First-principles data

When FeCu2Na3O6 (C2/m) (temperature: 300) is calculated with HSE06 (remark: without scattering by spins, k-mesh untested), the BTE-calculated κ_latt in the direction of easiest heat flow at 300 K (DFT-HSE06) is 15.78 W/(m·K), the average isotopically pure lattice thermal conductivity at 300 K (BTE, HSE06) is 12.51 W/(m·K), the κL along a at 300 K (HSE06, BTE) is 15.78 W/(m·K), the κL along b at 300 K (BTE, HSE06) is 13.55 W/(m·K) and the κL,c (300 K, BTE, HSE06) is 8.75 W/(m·K).

We ran HSE06 on Cu2SiTe2S (Cmc21) (temperature: 300) and found that its BTE-calculated κ_latt in the direction of easiest heat flow at 300 K (DFT-HSE06) is 4.26 W/(m·K), its average isotopically pure lattice thermal conductivity at 300 K (BTE, HSE06) is 3.66 W/(m·K), its HSE06-BTE ratio of four-phonon to total scattering for heat-conducting modes at T = 300 K is 11.5 %, its phonon MFP at 50% of cumulative κL at 300 K from the HSE06 Boltzmann transport equation is 150.0 nm, its κL along a at 300 K (HSE06, BTE) is 3.12 W/(m·K) and its κL along b at 300 K (BTE, HSE06) is 3.47 W/(m·K).

When ZnAl2O4 spinel (Fd-3m) is calculated with HSE06, the BTE-calculated κ_latt in the direction of easiest heat flow at 300 K (DFT-HSE06) is 29.45 W/(m·K) and the HSE06 gain in phonon thermal conductivity at 300 K on removing isotope scattering is 2.98 %.

When Ga2SiTe (I-42d) (temperature: 300) is calculated with HSE06, the BTE-calculated κ_latt in the direction of easiest heat flow at 300 K (DFT-HSE06) is 11.69 W/(m·K), the average isotopically pure lattice thermal conductivity at 300 K (BTE, HSE06) is 11.53 W/(m·K), the HSE06-BTE ratio of four-phonon to total scattering for heat-conducting modes at T = 300 K is 9.5 %, the phonon MFP at 50% of cumulative κL at 300 K from the HSE06 Boltzmann transport equation is 150.1 nm, the κL along a at 300 K (HSE06, BTE) is 11.69 W/(m·K) and the κL along b at 300 K (BTE, HSE06) is 11.69 W/(m·K).

When BaW2O12P2 (P21/c) (temperature: 300) is calculated with HSE06, the BTE-calculated κ_latt in the direction of easiest heat flow at 300 K (DFT-HSE06) is 4.10 W/(m·K), the average isotopically pure lattice thermal conductivity at 300 K (BTE, HSE06) is 2.58 W/(m·K), the HSE06-BTE ratio of four-phonon to total scattering for heat-conducting modes at T = 300 K is 11.9 %, the phonon MFP at 50% of cumulative κL at 300 K from the HSE06 Boltzmann transport equation is 15.0 nm, the κL along a at 300 K (HSE06, BTE) is 4.01 W/(m·K) and the κL along b at 300 K (BTE, HSE06) is 1.78 W/(m·K).

We ran HSE06 on GaAl2N3 (Cm) (temperature: 300) and found that its BTE-calculated κ_latt in the direction of easiest heat flow at 300 K (DFT-HSE06) is 155.13 W/(m·K), its average isotopically pure lattice thermal conductivity at 300 K (BTE, HSE06) is 134.64 W/(m·K), its HSE06-BTE ratio of four-phonon to total scattering for heat-conducting modes at T = 300 K is 1.9 %, its phonon MFP at 50% of cumulative κL at 300 K from the HSE06 Boltzmann transport equation is 616.3 nm, its κL along a at 300 K (HSE06, BTE) is 110.46 W/(m·K) and its κL along b at 300 K (BTE, HSE06) is 155.13 W/(m·K).

We ran HSE06 on GaZn2AgS4 (Pmn21) (temperature: 300) and found that its BTE-calculated κ_latt in the direction of easiest heat flow at 300 K (DFT-HSE06) is 5.42 W/(m·K), its average isotopically pure lattice thermal conductivity at 300 K (BTE, HSE06) is 5.34 W/(m·K), its HSE06-BTE ratio of four-phonon to total scattering for heat-conducting modes at T = 300 K is 17.7 %, its phonon MFP at 50% of cumulative κL at 300 K from the HSE06 Boltzmann transport equation is 200.4 nm, its κL along a at 300 K (HSE06, BTE) is 5.22 W/(m·K) and its κL along b at 300 K (BTE, HSE06) is 5.21 W/(m·K).

When CuGeON (Pmc21) is calculated with HSE06, the BTE-calculated κ_latt in the direction of easiest heat flow at 300 K (DFT-HSE06) is 32.42 W/(m·K).

When AgCu2SbS4 (I-42m) (temperature: 300) is calculated with HSE06, the BTE-calculated κ_latt in the direction of easiest heat flow at 300 K (DFT-HSE06) is 1.81 W/(m·K), the average isotopically pure lattice thermal conductivity at 300 K (BTE, HSE06) is 1.79 W/(m·K), the HSE06-BTE ratio of four-phonon to total scattering for heat-conducting modes at T = 300 K is 29.0 %, the phonon MFP at 50% of cumulative κL at 300 K from the HSE06 Boltzmann transport equation is 48.9 nm, the κL along a at 300 K (HSE06, BTE) is 1.81 W/(m·K) and the κL along b at 300 K (BTE, HSE06) is 1.81 W/(m·K).

We ran HSE06 on perovskite TmLaO3 and found that its BTE-calculated κ_latt in the direction of easiest heat flow at 300 K (DFT-HSE06) is 2.33 W/(m·K).

When In2AsP (P-4m2) is calculated with HSE06, the BTE-calculated κ_latt in the direction of easiest heat flow at 300 K (DFT-HSE06) is 49.05 W/(m·K).

We ran HSE06 on Y2O2(O2) (C2/m) and found that its BTE-calculated κ_latt in the direction of easiest heat flow at 300 K (DFT-HSE06) is 17.86 W/(m·K) and its HSE06 gain in phonon thermal conductivity at 300 K on removing isotope scattering is 0.04 %.

When strontium gallium tantalate (I4/m) is calculated with HSE06, the BTE-calculated κ_latt in the direction of easiest heat flow at 300 K (DFT-HSE06) is 4.66 W/(m·K) and the HSE06 gain in phonon thermal conductivity at 300 K on removing isotope scattering is 0.18 %.

When Mg4Te3Se (Pmm2) (temperature: 300) is calculated with HSE06, the BTE-calculated κ_latt in the direction of easiest heat flow at 300 K (DFT-HSE06) is 11.88 W/(m·K), the average isotopically pure lattice thermal conductivity at 300 K (BTE, HSE06) is 11.36 W/(m·K), the HSE06-BTE ratio of four-phonon to total scattering for heat-conducting modes at T = 300 K is 14.5 %, the phonon MFP at 50% of cumulative κL at 300 K from the HSE06 Boltzmann transport equation is 142.0 nm, the κL along a at 300 K (HSE06, BTE) is 11.88 W/(m·K) and the κL along b at 300 K (BTE, HSE06) is 10.19 W/(m·K).

When WMg3N4 (Pmn21) (temperature: 300) is calculated with HSE06, the BTE-calculated κ_latt in the direction of easiest heat flow at 300 K (DFT-HSE06) is 39.21 W/(m·K), the average isotopically pure lattice thermal conductivity at 300 K (BTE, HSE06) is 36.90 W/(m·K), the HSE06-BTE ratio of four-phonon to total scattering for heat-conducting modes at T = 300 K is 2.2 %, the phonon MFP at 50% of cumulative κL at 300 K from the HSE06 Boltzmann transport equation is 197.8 nm, the κL along a at 300 K (HSE06, BTE) is 37.02 W/(m·K) and the κL along b at 300 K (BTE, HSE06) is 30.37 W/(m·K).

We ran HSE06 on MgZn3O4 (Cm) and found that its BTE-calculated κ_latt in the direction of easiest heat flow at 300 K (DFT-HSE06) is 36.49 W/(m·K).